Simulation summary

Crystal	Space group	Case	Functional	Result
LiTa5O13	Pmc21	-	DFT (r2SCAN)	ΔHf -3.04 eV per atom
monoclinic Ba4WN4	C2/c	-	DFT (r2SCAN)	density 6.45 g/cm3; energy of cohesion 4.82 eV per atom
LiFeVO4	P4322	-	r2SCAN+U	largest atomic magnetic moment 3.74 μ_B; spontaneous magnetization 0.66 T; energetic preference for ferromagnetism over the lowest-lying alternative ordering -91 meV per magnetic atom
Ba4Ir3O12	R-3m	-	DFT (r2SCAN)	V/N 15.1 Å³ per atom
orthorhombic aluminium molybdate	-	neutral vacant oxygen site	hybrid DFT (HSE06)	net magnetic moment of the vacancy supercell relative to the pristine supercell 0.00 μ_B
orthorhombic ReCu3As2Se2	Cmm2	-	DFT (r2SCAN)	V/N 21.1 Å³ per atom
tetragonal Hf5CuAu3	I4mm	-	DFT (r2SCAN)	V/N 19.2 Å³ per atom
trigonal MgCd2P2	P-3m1	-	r2SCAN+rVV10	ΔHf -0.31 eV per atom